First-principles data

EuNa5P4Ta [Cc] by r²SCAN → magnetic moment 0.64 Bohr magnetons per atom
Mg2Pd5Sb [Pbam] by r²SCAN → reflectivity (450 nm) 55 %, reflectivity (550 nm) 61 %, reflectivity (633 nm) 62 %, reflectivity (650 nm) 62 %